DFT results

Calculations on a neutral nickel vacancy in Ti2NiAl intermetallic (P4/mmm) (simulation box of 32 atoms) with r2SCAN+rVV10 yield a density of states N(E) averaged over approximately E_F ± 0.4 eV of 1.023 states/eV per atom.
With DFT (PBEsol), we obtain for zirconium vanadium molybdenum germanide (Zr3VMo2Ge4) (Amm2) a density of states N(E) averaged over approximately E_F ± 0.4 eV of 0.606 states/eV per atom, a polycrystalline shear modulus in the Voigt-Reuss-Hill approximation of 96.33 GPa, a polycrystalline Young's modulus (Hill) of 243.1 GPa, a frequency of the highest optical mode at Γ in the computed cell of 306.6 cm⁻¹, a mixing energy relative to V2MoGe2 and Zr2MoGe2 in the P4/mbm structure of 36.52 meV atom⁻¹ and a ν (Hill average) of 0.262.
With HSEsol, we obtain for hafnium vanadium arsenide (Hf6VAs2) (P31m) a density of states N(E) averaged over approximately E_F ± 0.4 eV of 0.562 states/eV per atom.
Calculations on BaLaGeSn (Amm2) with r2SCAN meta-GGA yield a density of states N(E) averaged over approximately E_F ± 0.4 eV of 0.742 states/eV per atom.
Calculations on chlorine at the selenium position (next to 1 Ca and 5 La) in calcium lanthanum selenide (CaLa4Se5) (I4/m) (1 in every 15 substituted) with r2SCAN meta-GGA yield a density of states N(E) averaged over approximately E_F ± 0.4 eV of 0.537 states/eV per atom.
Calculations on ScHfZr2 intermetallic (Pnma) with DFT (PBEsol) yield a density of states N(E) averaged over approximately E_F ± 0.4 eV of 1.019 states/eV per atom, a polycrystalline shear modulus in the Voigt-Reuss-Hill approximation of 48.82 GPa, a polycrystalline Young's modulus (Hill) of 124.5 GPa, a ν (Hill average) of 0.275, a v_L (polycrystal) of 4.564 km s⁻¹ and a transverse elastic wave velocity in the polycrystal of 2.543 km s⁻¹.
Calculations on a neutral oxygen vacancy (next to 3 Ga and 1 Zn) in zinc gallium oxide (ZnGa5O8) (I-4m2) (simulation box of 28 atoms) with DFT (PBEsol) yield a density of states N(E) averaged over approximately E_F ± 0.4 eV of 0.106 states/eV per atom.
Calculations on super-Cmcm InSb with HISS yield a density of states N(E) averaged over approximately E_F ± 0.4 eV of 0.256 states/eV per atom.
Calculations on LaZn2GeN (Cmcm) with optPBE-vdW yield a density of states N(E) averaged over approximately E_F ± 0.4 eV of 0.182 states/eV per atom.
With r2SCAN meta-GGA, we obtain for tin at the indium position in ZrNi4In intermetallic (F-43m) (dopant: Sn, 12.5%) a density of states N(E) averaged over approximately E_F ± 0.4 eV of 0.807 states/eV per atom.
Calculations on copper at the nickel position (site 1 of 5) in Fe3CoNi12 intermetallic (P4/mmm) (dopant: Cu, 4.17%) with r2SCAN meta-GGA yield a density of states N(E) averaged over approximately E_F ± 0.4 eV of 0.731 states/eV per atom, a spin polarization ratio near the Fermi energy of -63.62 %, a net μ_spin per cell of 39.08 μ_B and a largest local spin magnetic moment μ_spin of 3.197 μ_B.
Calculations on neutral boron at an interstitial site in barium magnesium palladium antimonide (Ba2MgPd4Sb3) (P-4m2) (simulation box of 30 atoms) with HISS yield a density of states N(E) averaged over approximately E_F ± 0.4 eV of 0.302 states/eV per atom.
With HSE06 hybrid DFT, we obtain for a neutral calcium vacancy in Ca2Pd9Bi intermetallic (P4/mmm) (simulation box of 24 atoms) a density of states N(E) averaged over approximately E_F ± 0.4 eV of 0.498 states/eV per atom.
Calculations on ordered Sn0.5Ge0.5 (Cm) with BEEF-vdW yield a density of states N(E) averaged over approximately E_F ± 0.4 eV of 0.098 states/eV per atom.
Calculations on scandium platinum germanide (Sc2Pt5Ge) (Pbam) with HSE06 hybrid DFT yield a density of states N(E) averaged over approximately E_F ± 0.4 eV of 0.450 states/eV per atom.
Calculations on lanthanum cobalt antimonide (La4CoSb2) (Cmmm) with BEEF-vdW yield a density of states N(E) averaged over approximately E_F ± 0.4 eV of 0.792 states/eV per atom.
Calculations on gold at the platinum position in SrMgHfPt2 intermetallic (I-4m2) (1 in every 10 substituted) with HSE06 hybrid DFT yield a density of states N(E) averaged over approximately E_F ± 0.4 eV of 0.523 states/eV per atom.
With LAK, we obtain for the neutral palladium self-interstitial in palladium gold tin antimonide (Pd3AuSn2Sb6) (R-3) (simulation box of 24 atoms) a density of states N(E) averaged over approximately E_F ± 0.4 eV of 0.380 states/eV per atom.
Calculations on zirconium at a substitutional site in W (1 in every 32 substituted) with OFR2 yield a density of states N(E) averaged over approximately E_F ± 0.4 eV of 0.449 states/eV per atom.
With r2SCAN+D3(BJ), we obtain for tantalum tungsten molybdenum sulfide (Ta2WMoS8) (P-6m2) a density of states N(E) averaged over approximately E_F ± 0.4 eV of 0.330 states/eV per atom.
Calculations on a neutral Co interstitial in CoAl2 (P4/mmm) (24-atom cell) with DFT-LDA yield a density of states N(E) averaged over approximately E_F ± 0.4 eV of 0.436 states/eV per atom.
With r2SCAN meta-GGA, we obtain for gold at the zinc position (site 2 of 5) in Ca2Zn7Ga intermetallic (P-4m2) (dopant: Au, 7.14%) a density of states N(E) averaged over approximately E_F ± 0.4 eV of 0.391 states/eV per atom.
With r2SCAN+rVV10, we obtain for HfIrRh2 intermetallic (P4/mmm) a density of states N(E) averaged over approximately E_F ± 0.4 eV of 0.792 states/eV per atom.
Calculations on a neutral Si-on-Pt antisite (7-fold site) in Zr2Pt3Si4 (P21/c) (36-atom cell) with r2SCAN meta-GGA yield a density of states N(E) averaged over approximately E_F ± 0.4 eV of 0.320 states/eV per atom.